DFT results

We ran r²SCAN on r²SCAN+rVV10 geometries on a Si atom (bonded to 2 H and 2 I, and to O of the surface) of intact adsorbed SiH2I2 on clean MgO(100) slab (adsorbed at an areal density of 0.71/nm²) and found that its Si Bader charge (ground state) is 2.51 e, its Bader charge of Si with the core hole (hole charge included) is 1.62 e and its adsorbate's uptake of Bader electrons in response to core ionisation (overstates the charge transfer) is 0.30.
We ran PBEsol ΔSCF on r²SCAN+rVV10 geometries on an S atom (bonded to O and Cl, and to O of the surface; accepting an H bond from O) of intact adsorbed SOCl2 on hydroxyl-covered monoclinic HfO<sub>2</sub>(-111) with OH densities of 2.3 nm⁻² (terminal) and 2.3 nm⁻² (bridging) (adsorbed at an areal density of 0.76/nm²) (remark: its lab check passed, but had no case like this; partly dissociated, with a bond stretched by over 18%; at best metastable, as a reacted form is lower; less sure, as electrons probably drifted into a level that the hole pulls down) and found that its S 2p3/2 binding energy (referenced to the vacuum level of the adsorbate-free surface, calibrated to one measured line) is 171.70 eV.
When the etch step F(g) → F (on the site's own Si), with none of the surface's bonds parted (the first reaction of F• near the Si-Si back bond of (*Si)3SiCl) on Si(111), with one Cl on each top Si atom (1.15 nm² cell) is calculated with r²SCAN+rVV10 (remark: this method missed its lab check on barriers; another bond may react more easily; its electronic state is in doubt; semilocal DFT tends to lower or remove radicals' barriers; the etchant has already bound at the start; the saddle covers only part of the step; the saddle may be that of another motion), the activation energy of the reverse reaction is 0.39 eV.
We ran ωB97X-D3(BJ) on the gas-phase oxidative addition of SiH<sub>2</sub>Cl<sub>2</sub> to IrCl(CO)<sub>3</sub> to form IrH(SiHCl<sub>2</sub>)Cl(CO)<sub>3</sub> and found that its reaction entropy change ΔS at 298 K and a pressure of 1 bar is -173.9 J/(mol K) and its ΔZPE of reaction is 4.4 kJ/mol.
We ran r²SCAN+rVV10//rev-vdW-DF2 on WF<sub>6</sub>* → WF<sub>5</sub>* + F* on Si-terminated tetragonal WSi<sub>2</sub>(112) with 14.5 F/nm² preadsorbed (lateral cell area: 1.24 nm²) (remark: the same calculation in rev-vdW-DF2 missed its lab check on clean surfaces' barriers; the barrier may be too high, as the path starts above the reactants' lowest state; the surface itself rearranges; counts from the reactant's rearranged layer; the top may be too high, as its layer is in a higher form than the reactant's; may include a further rebuilding of the surface; no saddle, and the path may rise further) and found that its peak energy of the proposed reaction pathway with respect to the gaseous reactant is 0.84 eV.
We ran ωB97M-V/SMD//B3LYP-D4 on H<sub>3</sub>PO<sub>4</sub>-induced rupture of the Si-O linkage in the Si(CH<sub>2</sub>NH<sub>2</sub>)(OH)<sub>2</sub>-OSiH<sub>3</sub> cluster (a model of a low-k film or a silane monolayer) in aqueous solution (3 extra explicit H2O, [etchant] = 1 M, associative pathway) (remark: this method missed its lab check) and found that its free energy of the pre-reaction complex with respect to the isolated reactants at 25 °C is -37.9 kJ/mol, its Gibbs free energy of the first transition state (Si-O bond formation) relative to the separated reactants at 25 °C is -11.7 kJ/mol, its G(adduct intermediate) − G(separated reactants) at 25 °C is -20.2 kJ/mol, its free energy of the second transition state (Si–O bond breaking and hydrogen transfer) with respect to the isolated reactants at 25 °C is 11.9 kJ/mol and its ΔG(separated reactants → product complex) at 25 °C is -28.7 kJ/mol.
We ran HSE06 on r²SCAN+rVV10 geometries on ZrO<sub>2</sub> (polar orthorhombic Pca2₁) doped with Nd on 6.25% of the cation sublattice and charge-balanced by vacancies on 1.56% of O sites (Zr<sub>30</sub>Nd<sub>2</sub>O<sub>63</sub> SQS (one configuration), (111) film strained biaxially by -2%, collective polarization reversal, anions crossing the cation planes, Pbcm-mediated) (remark: 4f levels left out) and found that its calculated band gap (at the transition state) is 4.8 eV.
When Ge on Mg's site in MgZnSe2 in P-4m2 (an ordered alloy) is calculated with DD-RSH-CAM (remark: a charge may not be stable), the FWHM at room temperature of the luminescence from hole capture by a centre of charge +1 is 0.48 eV.
When Y on Mo's site beside a vacancy of Se in free-standing monolayer 2H-MoSe2 is calculated with r²SCAN+rVV10 + spin-orbit coupling (remark: such values missed their lab check), the trap level E<sub>t</sub> − E<sub>v</sub> (-1/-2) is 1.55 eV, the trap depth E<sub>c</sub> − E<sub>t</sub> (-1/-2) is -0.09 eV and the (-1/-2) charge transition level relative to the vacuum level is -3.93 eV.
We ran r²SCAN+rVV10//rev-vdW-DF2 on the reaction Ni(CH2CHCH2)(Cp)* → Ni(cyclo[CCHCHCHCH])(CH2CHCH2)* + H* on Ni/Si-terminated NiSi(111) precovered with 4.3 I per nm² (lateral cell area: 1.16 nm²) (remark: the same calculation in rev-vdW-DF2 missed its lab check on clean surfaces' barriers; the layer rearranges into a higher form than its reference, and a lower one may exist; the barrier may be too high, as the path starts above the reactants' lowest state) and found that its intrinsic activation energy of the surface step, from the adsorbed reactant is 0.95 eV.
We ran transition-state theory on RPBE//r²SCAN+rVV10 on the reaction O-H* + O-InEt2* → (O)2InEt* + C2H6 (later ligand exchange; following O-H* + InEt3 → O-InEt2* + C2H6; the grafted In is bonded to one O and one OH of the surface) on amorphous SiO2 with 4.1 OH per nm² (1.45 nm² cell) (remark: r2SCAN+rVV10 missed its lab check on barriers; one patch of a glass that a learned potential made) and found that its log₁₀[k(100 °C)/s⁻¹] for the barrier-crossing step is -2.3, its log₁₀[k(200 °C)/s⁻¹] for the barrier-crossing step is 1.0, its log₁₀[k(300 °C)/s⁻¹] for the barrier-crossing step is 3.1 and its log₁₀[k(400 °C)/s⁻¹] for the barrier-crossing step is 4.6.
When an O atom (neighbours Ga at 1.86 Å (which has 4 O), Ga at 1.93 Å (4 O), Ga at 1.97 Å (4 O); 1.86 Å from the defect) at an O vacancy (charge +2; the missing O was bonded to 2 Ga and 1 Zn; nearest metals Ga at 2.0 Å, Ga at 2.4 Å, Zn at 2.7 Å, Ga at 3.5 Å and Ga at 3.7 Å) in amorphous Ga-Zn oxide (Ga:Zn = 1:1) (1 eV broadening, energy scale calibrated to ZnO's measured peak) is calculated with LAK with a full core hole on r²SCAN geometries (remark: not checked against measurements; a learned potential made the glass), the O K-edge absorption cross section at the 1st of 3 peaks is 1.12 Mb, the maximum cross-section σ<sub>max</sub> of O K-edge absorption peak 2 of 3 is 1.02 Mb and the oxygen K-edge X-ray absorption cross section at peak 3 of 3 is 0.44 Mb.